Calculated properties

formula & symmetry & case & method & remark & result \\
\hline
amorphous InGaO_x (In/Ga = 1/1) & - & O atom (bonded to 1 In and 2 Ga; 2.77 Å from the defect) at an O vacancy with one H 2.1 Å away (charge -1; as H on metal; the missing O was bonded to 1 In and 2 Ga; the metals nearest to the vacant site are Ga at 1.4 Å, In at 1.7 Å, Ga at 2.5 Å, Ga at 3.4 Å and Ga at 3.4 Å) & r2SCAN & not checked against measurements; a learned potential made the glass; the structure isn't a minimum in HSE06; metals trap two of the electrons, and in HSE06 such forms are almost never as stable as charge +1; without the cell's charged background, about 0.2 eV higher per unit of positive charge; with the core hole its sign may differ & initial-state contribution to the O 1s binding energy shift from the average over O atoms in the defect-free film -0.10 eV; O 1s binding energy shift in the initial-state approximation, relative to the same atom without the defect -0.24 eV \\
one Br atom filling a single Ti vacancy 3.1 Å beneath the Si/Ti-terminated (210) facet of TiSi & - & axis convention b < c < a, Br does not stay on the substitutional site & r²SCAN+rVV10 on rescaled rev-vdW-DF2 geometries & the same calculation in rev-vdW-DF2 missed its lab check on pure metals & Br_Ti defect formation energy with chemical potentials fixed by gas-phase HBr minus ½ H$_2$ for Br and the elemental solid for Ti 5.13 eV; E$_{seg}$ (vs. equivalent site 5.1 Å deep, negative when this site is preferred) -1.16 eV \\
Al vacancy in the near-interface region of SiO$_2$ on polar-face Al$_{0.25}$Ga$_{0.75}$N & - & 3.9 Å into the Al0.25Ga0.75N from interface 2, the N face, (000-1), of Al0.25Ga0.75N against SiO2, at a site bonded to 4 N, Fermi level at the VBM of Al0.25Ga0.75N, against fcc Al & r2SCAN & one site in one model; a broken-symmetry spin state; not checked against measurements & formation energy (q = +1) 9.10 eV \\
amorphous Ga-Zn oxide (Ga:Zn = 1:5) & - & O atom (bonded to 1 Ga and 2 Zn at 1.83 to 1.98 Å) (the lower in coupling of 2 such), defect-free, quenched sample 5 & HSE06 on r²SCAN geometries & such values missed their lab check; a learned potential made the glass & ¹⁷O quadrupole coupling C_Q (eQV_zz/h) -5.11 MHz \\
N,H-codoped polar orthorhombic HfO$_2$ (Pca2_1) with N on 1.56% and H on 1.56% of the anion sites & - & unclamped Hf$_{32}$O$_{62}$NH supercell, homogeneous polarization inversion via centrosymmetric Pbcm, O shifting across the cation planes & PBEsol & not checked against measurements & polarization reversal barrier 160.0 meV per formula unit; relative energy of the reversed state (initial state = 0, dopants not redistributed) 4.9 meV per formula unit; spontaneous polarization P$_s$ (half the switched charge along c) 67.2 μC/cm2 \\
SnF$_4$ surface with (001) orientation & - & ligand transfer F* + GeCl4 → Cl* + GeFCl3, which hands Cl to a top Sn atom (originally bonded to 6 F), lateral cell area of 1.65 nm² & r²SCAN+rVV10 & not checked against measurements & adsorption energy of the reactant in the initial state, negative when bound -0.41 eV; reaction energy ΔE = E(separated products) − E(separated reactants) -0.22 eV; energy of the adsorbed product state with respect to the separated reactants -0.76 eV; E$_{des}$ of the gaseous product 0.54 eV \\
amorphous GaZnO_x (Ga/Zn = 5/1) & - & O atom (bonded to 2 Ga and 1 Zn; 3.25 Å from the defect) at interstitial H (charge -1; as a hydroxyl; nearest metals Ga at 2.3 Å, Ga at 2.3 Å, Zn at 3.0 Å, Ga at 3.0 Å and Ga at 3.1 Å) & HSE06 on r²SCAN geometries & such values missed their lab check; a learned potential made the glass; the structure isn't a minimum in HSE06; metals trap two of the electrons & ¹⁷O quadrupole coupling C_Q (eQV_zz/h) 5.80 MHz \\
CO adsorbed on fluorinated bixbyite In$_2$O$_3$(111) with 10.1 F per nm² & - & molecular adsorption, coverage 0.56 nm⁻² & rev-vdW-DF2//r²SCAN+rVV10 & not checked against measurements; one of several forms of this termination & E$_{ads}$ (negative for stable adsorption) -0.47 eV \\
ordered Hf$_{0.5}$Zr$_{0.5}$O$_2$ & Pc & Hf-site Sc next to an O-site vacancy (Sc$_\text{Hf}$–V$_\text{O}$), O site, 2 Hf + 2 Zr neighbours at a mean 2.19 Å, net moment 1 μB at charge -2 and 0 μB at charge -3, metastable form at charge -3 & r2SCAN & the pair isn't bound at some charges; one charge would lose its carrier to a band; such energies were too low in their lab check & vertical photoionisation energy for electron release from charge state -3 0.38 eV \\
hexagonal SiC (4H, P6₃mc) with 3.0×10²¹ Tl atoms/cm³ occupying 6.25% of the Si positions & - & periodically repeated neutral dopants, h site coordinated by 4 C, r2SCAN lattice constants of the pristine host, site symmetry 3m, no SOC & LAK on r²SCAN geometries & not checked against measurements; another form is close in energy, and other methods may prefer it; its carriers are neither clearly free nor bound; the conduction band edge is ill-defined & shift on doping of the fourth-lowest level into which the conduction band edge splits (minority spin) 0.711 eV; spectral weight of the fourth-lowest level into which the conduction band edge splits (minority spin) 9 % \\
HfO2 & Pca21 & W on Hf's site, charge +1, spin 1/2, about C1 symmetry, nucleus: O with 1 W at 2.06 Å and 3 Hf at 2.16 to 2.30 Å, 2.06 Å from the atom with the most spin & DD-PBE0 on HSE06 geometries & the electron may be partly the host's own & ¹⁷O isotropic hyperfine coupling constant 0.74 MHz; ¹⁷O dipolar hyperfine coupling T (A∥ = a$_{iso}$ + 2T) -4.84 MHz; ¹⁷O NQCC -2.18 MHz; site spin magnetisation (Voronoi-cell integration) 0.039 electrons \\
hexagonal La2O3 & P-3m1 & Co on La's site, net spin 2 μB at charge -2 and 1 μB at charge -3 & HSE06 & it has rearranged away from the named sites; a lower electronic state was found; the host also self-traps holes; such values missed their lab check & FWHM at 0 K of the luminescence from hole capture by a centre of charge -3 0.47 eV \\
Al3Zr & I4/mmm & free-standing 0.79 nm diameter [110] nanowire, D023 structure, 16 atoms per repeat, as Al12Zr4, 300 K, current along the wire & RPBE on rescaled r²SCAN geometries & not checked against measurements; very sensitive to the Fermi level; run without spin, though it may be magnetic & conductance in the ballistic limit 2.66 G₀; ballistic conductance per unit cross-sectional area 0.414 ×10¹⁵ S/m²; ratio of ballistic conductance per cross-sectional area to that of the bulk 0.981; CRTA conductivity divided by the bulk value at identical τ 0.399 \\
Si_2O≡Si• dangling bond with added SH, near the HfSiO$_4$/Si(001) interface & - & depth 0.6 Å in the Si, lower (001) face against HfSiO$_4$, interface 2 & HSE06 & one site in one model; the site was built around H, so may be tight; a lower structure may be missing; not checked against measurements & passivation reaction energy (negative if exothermic) exchanging atoms with orthorhombic S8 and H2 molecules (Fermi level at mid-gap of Si) -1.33 eV; ΔE$_{pass}$ (from H$_2$S, 1/2 H$_2$ released, E$_F$ at Si midgap, negative if exothermic) -0.91 eV \\
aqueous cleavage of the Si-O bond of SiF-O at a corner of the prism Si6O9, on the edge between its two triangles, whose other corners bear H (a cluster model of SiO2) by OH⁻ & - & 3 additional explicit water molecules, 1 M etchant, associative mechanism & LC-ωPBE-D3(BJ)/SMD//B3LYP-D4 & this method missed its lab check & ΔG‡ at 25 °C (maximum rise in G from the reactants or any prior minimum) 52.6 kJ/mol; lg(k/s⁻¹) per bond from Eyring theory at 25 °C and c(etchant) = 1 mol/L 3.6 \\
amorphous SnO2 & - & one N2 molecule, at one cell's lowest site, centred 2.24 Å from the nearest atom of the undisturbed glass, closest contact N to O 2.39 Å & rev-vdW-DF2 on r²SCAN+rVV10 geometries & not checked against measurements; a learned potential made the glass; for the intact gas, which may also react with the glass & binding energy of the dissolved species in the host (free gas as zero, negative if bound) 1.03 eV \\
alpha-Al$_2$O$_3$ & - & Al-site La next to the O self-interstitial (La$_\text{Al}$–O$_\text{i}$), charge +1, spin 1/2, about C1 symmetry, nucleus: O with 3 Al at 1.81 to 1.93 Å and 1 La at 2.16 Å, 2.4 Å from the atom with the most spin & HSE06 & - & ¹⁷O isotropic hyperfine coupling constant -4.35 MHz; ¹⁷O dipolar hyperfine coupling T (A∥ = a$_{iso}$ + 2T) -3.89 MHz; ¹⁷O NQCC 3.32 MHz; η$_Q$ 0.81; site spin magnetisation (Voronoi-cell integration) 0.018 electrons; integrated s spin density inside the atomic PAW sphere 0.001 electrons \\
amorphous Ga$_2$O$_3$ (a-Ga$_2$O$_3$) & - & O atom (neighbours Ga at 1.85 Å (which has 4 O), Ga at 1.87 Å (4 O), Ga at 1.93 Å (4 O)), sample 6, generated by quenching, no defect introduced & LAK ΔSCF on r²SCAN geometries & not checked against measurements; a learned potential made the glass & O 1s core-level shift (CLS) from the mean O binding energy in the pristine film 0.41 eV \\
4H-SiC & - & C-site B next to Si-site Mg (B$_\text{C}$–Mg$_\text{Si}$), 4H polytype, charge -2, spin 1/2, on the quasi-cubic site of C and the quasi-cubic site of Si, about C3v symmetry, nucleus: Si with 1 B at 1.89 Å and 3 C at 1.89 to 1.92 Å, 1.89 Å from the atom with the most spin, mean of 3 alike & r²SCAN on HSE06 geometries & - & site spin magnetisation (Voronoi-cell integration) 0.015 electrons \\
diffusion of C_i along the (101) twin interface in TiSi$_2$ (Strukturbericht C54) & - & lattice parameters labelled so that a < b < c & PBEsol & not checked against measurements & energy of the defect at the boundary minus that of the same defect in bulk TiSi$_2$ -0.96 eV \\
Ir atom inserted into amorphous Y$_2$Si$_2$O$_7$ & - & ensemble mean over amorphous models, lowest-energy site in each & r2SCAN & not checked against measurements; a learned potential made the glass & (3+/2+) triple donor level above the valence band 1.55 eV; (2+/1+) double donor level above the valence band 1.81 eV; (1+/1-) transition level above the valence band 2.98 eV \\
zinc-blende ZnS(110), one H$_2$S per outermost Zn, one in three present as SH + H & - & etch step *Zn + *SH + HF(g) + HF(g) → *Zn-F + HF(g) + H2S(g) (HF turning SH into H2S, with a second HF as the proton's relay), lateral cell area of 1.22 nm² & HSE06-D3(BJ)//r²SCAN+rVV10 & not checked against measurements; other bonds change too; the reference surface relaxed to a lower form & reaction energy ΔE = E(separated products) − E(separated reactants) 1.20 eV \\
Pd$_2$Si & P$\bar{6}$2m & Zn diffusion by exchange with a vacancy, substituting for Pd, as a complex with a vacant Pd site & PBEsol on r²SCAN geometries & not checked against measurements; activation energies built on it missed their lab check & migration barrier within the (001) plane 1.26 eV; upper limit on the migration energy for diffusion in all three dimensions 1.45 eV; highest saddle-point energy for solute jumps, relative to the most stable solute–vacancy pair 0.36 eV \\
TaN & P$\bar{6}$2m & Cu diffusion by exchange with a vacancy, substituting for Ta, as a complex with a vacant Ta site & PBEsol on r²SCAN geometries & not checked against measurements; may not be converged with the cell's size & E$_b$(solute–vacancy), with E$_b$ > 0 for attraction -0.17 eV \\
Ni2Si & Pnma & interstitial P, P takes a site of Si and pushes that atom out, under 1 bar each of PH3 and H2, if no compound forms & RPBE on rescaled r²SCAN geometries & not checked against measurements; the lowest interstitial has a host atom off its site, which may take a high barrier to reach; in the undisturbed crystal it would dissolve less, bind to vacancies more strongly and perhaps move faster & log₁₀ c$_{eq}$ (dissolved P atoms per host atom, T = 100 °C) -42.8; log₁₀ c$_{eq}$ (dissolved P atoms per host atom, T = 400 °C) -23.7; log₁₀ c$_{eq}$ (dissolved P atoms per host atom, T = 800 °C) -14.7 \\
amorphous InGaZnO$_4$ surface model (OH coverage = 6.9 nm⁻²) & - & band of the O-H stretch of hydrogen-bonded OH bonded to Si (one mode per cell) at the reacting site after the step O-SiH2(NEt2)* + H2O → O-SiH2(OH)* + HNEt2 (earlier: SiH2(NEt2)2 binds at O-H and loses NEt2 as HNEt2), lateral cell size 1.2 nm² & PBEsol & not checked against measurements; one small patch, and a learned potential made the glass; the product may have lower forms; rough, from few k-points & total in-plane IR intensity per cell (both components added) 3000 km/mol \\
Aurivillius-phase SrBi$_2$Ta$_2$O$_9$ & Cmc2$_1$ & interstitial F (F$_\text{i}$) & HSE06 & this charge state isn't settled & nearest-neighbour distance d$_{NN}$ of F (neighbour: Ta), charge -1 2.10 Å \\
(10$\bar{1}$0) face of GaN whose topmost Ga atoms each carry one NH$_2$ and whose topmost N atoms each carry one H & - & band of the antisymmetric N-H stretch of hydrogen-bonded NH2 bonded to Ga (one mode per cell) at the reacting site after the step N-H* + SiMe3(NMe2) → N-SiMe3* + HNMe2, lateral cell size 1.0 nm² & rev-vdW-DF2 & the product may have lower forms & mean internuclear distance r of the bonds taking part in the stretch 1.023 Å \\
Al(MeC(NMe)2)(CH$_3$)$_2$ adsorbed on Ni(111) & - & Me-amd: N,N'-dimethylacetamidinate & detailed balance with unit sticking on rev-vdW-DF2 & this method missed its lab check on binding energies & log10 of the rate constant for desorption in s⁻¹ at 200 °C 2.2 \\
bare W(110) & - & C atom (bonded to 3 H and C; one of 3 alike) of intact adsorbed NEt3, coverage 0.88 per nm² & PBEsol ΔSCF on r²SCAN+rVV10 geometries & its lab check passed, but had no case like this; the hole is probably overscreened in this small cell; a charge-transfer final state, so the main line may lie higher & C 1s core-level binding energy relative to E$_F$ (calibrated against one experimental peak) 285.60 eV \\
w-ZnO:Ca with Ca at 25% of cation sites & - & (0001)-oriented film at -3% epitaxial strain, biaxial, one Zn$_{36}$Ca$_{12}$O$_{48}$ special quasirandom structure, uniform switching through the hexagonal layered (h-BN-type) phase & r2SCAN & not checked against measurements & polarization reversal barrier 267.9 meV per formula unit; relative energy of the reversed state (initial state = 0, dopants not redistributed) 5.6 meV per formula unit; spontaneous polarization P$_s$ (half the switched charge along c) 85.2 μC/cm2 \\
tetragonal PbTiO3 & P4mm & Pd on Ti's site & HSE06 & - & nearest-neighbour distance d$_{NN}$ of Pd (neighbour: O), charge -3 2.02 Å; off-center distance of the Pd dopant, charge state -3 1.00 Å; nearest-neighbour distance d$_{NN}$ of Pd (neighbour: O), charge -4 2.00 Å; off-center distance of the Pd dopant, charge state -4 1.07 Å \\